Simulation summary

Q: What does ωB97X-D3(BJ) give for gaseous SnCp(OH)⁺ (doublet, cation of: (cyclopentadienyl)(hydroxo)tin)?
A: The Sn Hirshfeld charge is 0.72 e, the Hirshfeld fragment charge of Cp is 0.46 e, the sum of Hirshfeld atomic charges over the OH ligand is -0.18 e, the Hirshfeld spin population on the Sn atom is 0.03, the Hirshfeld spin density on the cyclopentadienyl ligand is 0.95 and the Hirshfeld spin population of the OH ligand is 0.02.

Q: What does ωB97X-D3(BJ) give for gaseous SnH2(AsH3) (name: (arsine)dihydridotin)?
A: The Sn Hirshfeld charge is 0.03 e, the Hirshfeld charge per terminal H on the central Sn atom is -0.14 e and the Hirshfeld charge on the arsine ligand is 0.25 e.

Task: estimate the ωB97X-D3(BJ) result for gaseous SnMe3(GeH3) (name: (germyl)trimethyltin).
Answer: Sn Hirshfeld charge 0.42 e, Hirshfeld charge on each CH3 ligand -0.12 e and Hirshfeld charge on the germyl ligand -0.07 e

Q: What does ωB97X-D3(BJ) give for gaseous SnCl2(OH)2 (name: dichlorodihydroxotin)?
A: The Sn Hirshfeld charge is 0.70 e, the Hirshfeld atomic charge of each Cl is -0.17 e and the Hirshfeld charge per hydroxo ligand is -0.18 e.

Task: estimate the ωB97X-D3(BJ) result for gaseous SnBr⁺ (singlet, cation of: tin monobromide).
Answer: Sn Hirshfeld charge 0.96 e and Br Hirshfeld charge 0.04 e

Q: What does ωB97X-D3(BJ) give for gaseous SnH2(AsH3)⁻ (doublet, anion of: (arsine)dihydridotin)?
A: The Sn Hirshfeld charge is -0.43 e, the Hirshfeld charge per terminal H on the central Sn atom is -0.19 e, the Hirshfeld charge on the arsine ligand is -0.18 e, the Hirshfeld spin population on the Sn atom is 0.75, the Hirshfeld spin population per terminal H on the central Sn is 0.02 and the Hirshfeld spin population on the arsine ligand is 0.21.

Task: estimate the ωB97X-D3(BJ) result for gaseous SnH2Et2⁻ (doublet, anion of: diethyldihydridotin) (remark: the ion is at best metastable).
Answer: Sn Hirshfeld charge 0.02 e, Hirshfeld charge per terminal H on the central Sn atom -0.20 e, Hirshfeld charge of each ethyl fragment -0.31 e, Hirshfeld spin population on the Sn atom 0.53, Hirshfeld spin population per terminal H on the central Sn 0.21 and Hirshfeld spin population on each ethyl ligand 0.03

Task: estimate the ωB97X-D3(BJ) result for gaseous SnF2(NH2)⁺ (singlet, cation of: amidodifluorotin) (remark: a structure keeps a stray imaginary mode).
Answer: Sn Hirshfeld charge 1.22 e, Hirshfeld atomic charge of each F -0.17 e and Hirshfeld charge on the NH2 ligand 0.13 e

Task: estimate the ωB97X-D3(BJ) result for gaseous SnMe3F⁻ (doublet, anion of: fluorotrimethyltin) (remark: the ion is at best metastable).
Answer: Sn Hirshfeld charge 0.25 e, least positive partial charge on a single methyl ligand from Hirshfeld population analysis -0.30 e, Hirshfeld charge per methyl ligand (most positive value) -0.25 e, F Hirshfeld charge -0.45 e, Hirshfeld spin population on the Sn atom 0.60 and lowest Hirshfeld ligand spin population ρs(CH3) 0.03

Q: What does ωB97X-D3(BJ) give for gaseous SnCl2I⁺ (singlet, cation of: dichloroiodotin)?
A: The Sn Hirshfeld charge is 0.74 e, the Hirshfeld atomic charge of each Cl is 0.01 e and the I Hirshfeld charge is 0.24 e.

Q: What does ωB97X-D3(BJ) give for gaseous SnH2Cl (name: chlorodihydridotin)?
A: The Sn Hirshfeld charge is 0.37 e, the Hirshfeld atomic charge of each H is -0.07 e, the Cl Hirshfeld charge is -0.23 e, the Hirshfeld spin population on the Sn atom is 0.74, the Hirshfeld spin population per H atom is 0.09 and the Hirshfeld spin population on the Cl atom is 0.09.

Q: What does ωB97X-D3(BJ) give for gaseous SnCl2(OMe2) (name: dichloro(dimethyl ether)tin)?
A: The Sn Hirshfeld charge is 0.38 e, the least positive chlorine partial atomic charge (Hirshfeld) is -0.28 e, the highest Hirshfeld charge on any Cl atom is -0.27 e and the Hirshfeld charge on the dimethyl ether ligand is 0.18 e.

Task: estimate the ωB97X-D3(BJ) result for gaseous Sn(CF3)⁺ (singlet, cation of: (trifluoromethyl)tin).
Answer: Sn Hirshfeld charge 1.07 e and q_Hirshfeld(CF3) -0.07 e

Task: estimate the ωB97X-D3(BJ) result for gaseous SnOI⁻ (singlet, anion of: iodooxotin).
Answer: Sn Hirshfeld charge 0.10 e, O Hirshfeld charge -0.62 e and I Hirshfeld charge -0.48 e

Q: What does ωB97X-D3(BJ) give for gaseous SnH2Me (name: dihydrido(methyl)tin)?
A: The Sn Hirshfeld charge is 0.30 e, the Hirshfeld charge per terminal H on the central Sn atom is -0.09 e, the Hirshfeld fragment charge of the CH3 ligand is -0.11 e, the Hirshfeld spin population on the Sn atom is 0.79, the Hirshfeld spin population per terminal H on the central Sn is 0.06 and the CH3 spin population (Hirshfeld) is 0.09.

Task: estimate the ωB97X-D3(BJ) result for gaseous SnCl(OH) (name: chloro(hydroxo)tin).
Answer: Sn Hirshfeld charge 0.52 e, Cl Hirshfeld charge -0.28 e and sum of Hirshfeld atomic charges over the OH ligand -0.24 e

Task: estimate the ωB97X-D3(BJ) result for gaseous SnMeF3⁺ (doublet, cation of: trifluoro(methyl)tin).
Answer: Sn Hirshfeld charge 1.10 e, Hirshfeld fragment charge of the CH3 ligand 0.43 e, Hirshfeld atomic charge of each F -0.17 e, Hirshfeld spin population on the Sn atom 0.18, CH3 spin population (Hirshfeld) 0.64 and Hirshfeld spin population per F atom 0.06

Q: What does ωB97X-D3(BJ) give for gaseous Sn(nBu)Cl3⁻ (doublet, anion of: butyltrichlorotin)?
A: The Sn Hirshfeld charge is 0.33 e, the Hirshfeld charge on the butyl ligand is -0.21 e, the least positive chlorine partial atomic charge (Hirshfeld) is -0.40 e, the highest Hirshfeld charge on any Cl atom is -0.33 e, the Hirshfeld spin population on the Sn atom is 0.49 and the Hirshfeld spin population on the butyl ligand is 0.10.

Q: What does ωB97X-D3(BJ) give for gaseous SnCl4(PH3)⁻ (doublet, anion of: tetrachloro(phosphine)tin)?
A: The Sn Hirshfeld charge is 0.33 e, the least positive chlorine partial atomic charge (Hirshfeld) is -0.36 e, the highest Hirshfeld charge on any Cl atom is -0.29 e, the Hirshfeld partial charge on the phosphine ligand is 0.01 e, the Hirshfeld spin population on the Sn atom is 0.40 and the minimum Hirshfeld spin population on any Cl atom is 0.05.

Task: estimate the ωB97X-D3(BJ) result for gaseous SnH2(NHMe2)⁻ (doublet, in loosely held pieces, anion of: (dimethylamine)dihydridotin).
Answer: Sn Hirshfeld charge -0.50 e and Hirshfeld spin population on the Sn atom 0.93

Task: estimate the ωB97X-D3(BJ) result for gaseous SnF(NH2)3⁻ (doublet, anion of: triamidofluorotin).
Answer: Sn Hirshfeld charge 0.32 e, F Hirshfeld charge -0.43 e, algebraically smallest sum of Hirshfeld atomic charges over one amido ligand -0.31 e, most positive Hirshfeld fragment charge of an amido ligand -0.29 e, Hirshfeld spin population on the Sn atom 0.57 and Hirshfeld spin population on the F atom 0.10

Q: What does ωB97X-D3(BJ) give for gaseous SnMe3(OSiH3)⁻ (doublet, anion of: trimethyl(siloxo)tin) (remark: the ion is at best metastable)?
A: The Sn Hirshfeld charge is 0.34 e, the least positive partial charge on a single methyl ligand from Hirshfeld population analysis is -0.28 e, the Hirshfeld charge per methyl ligand (most positive value) is -0.23 e, the Hirshfeld charge on the siloxo ligand is -0.59 e, the Hirshfeld spin population on the Sn atom is 0.52 and the lowest Hirshfeld ligand spin population ρs(CH3) is 0.03.

Task: estimate the ωB97X-D3(BJ) result for gaseous SnCl(OEt)⁻ (doublet, anion of: chloro(ethoxo)tin).
Answer: Sn Hirshfeld charge -0.11 e, Cl Hirshfeld charge -0.42 e, partial charge of the coordinated ethoxy group in the Hirshfeld scheme -0.47 e, Hirshfeld spin population on the Sn atom 0.86, Hirshfeld spin population on the Cl atom 0.05 and Hirshfeld spin population of the ethoxide ligand 0.09

Task: estimate the ωB97X-D3(BJ) result for gaseous SnCl4(OMe2)⁻ (doublet, in loosely held pieces, anion of: tetrachloro(dimethyl ether)tin).
Answer: Sn Hirshfeld charge 0.36 e, least positive chlorine partial atomic charge (Hirshfeld) -0.35 e, highest Hirshfeld charge on any Cl atom -0.29 e, Hirshfeld spin population on the Sn atom 0.41, minimum Hirshfeld spin population on any Cl atom 0.06 and highest Hirshfeld-partitioned spin population at a single Cl center 0.21